Calculated properties

rhombohedral MgHgZn3S5 [R3m]; DFT-HSE06; mean electron effective mass 0.20 electron masses
rhombohedral HgInPS [R3m]; DFT-HSE06; mean electron effective mass 0.08 electron masses
ScNiAs [F-43m]; LDA (VWN) (remark: doubtful); mean electron effective mass 1.04 electron masses
monoclinic Cs2KRbAu2P2 [Pm]; DFT-r2SCAN; mean electron effective mass 0.40 electron masses
Hf4ZrS6Se4 [P3m1]; rVV10; mean electron effective mass 0.61 electron masses
monoclinic Pb3ZnSTe2Se [Pm]; r²SCAN+rVV10+SOC; mean electron effective mass 0.18 electron masses
monoclinic ScSbO4 [C2/m]; DFT-r2SCAN; mean electron effective mass 0.77 electron masses
FrK2TaO4 [I-42m]; mBJ; mean electron effective mass 0.55 electron masses
tetragonal K3AgBr2 [I4/mmm]; DFT-PBEsol; mean electron effective mass 0.49 electron masses
tetragonal Sr2HfZrO6 [I4/m]; DFT-r2SCAN; mean electron effective mass 0.67 electron masses
Sc2ZnSnN4 [Pm]; DFT-PBEsol; mean electron effective mass 0.18 electron masses
orthorhombic Fr2Mn2BrCl5 [Amm2]; r²SCAN+rVV10 (remark: not the ground state); mean electron effective mass 1.56 electron masses
trigonal HfZr3SSe7 [P3m1]; TM; mean electron effective mass 0.53 electron masses
YGaSi2O7 [C2]; DFT-r2SCAN; mean electron effective mass 0.47 electron masses
tetragonal Rb2CsTeH [P4/mmm]; DFT-r2SCAN; mean electron effective mass 0.43 electron masses
trigonal Na2TeF6 [P-31m]; DFT-r2SCAN; mean electron effective mass 1.21 electron masses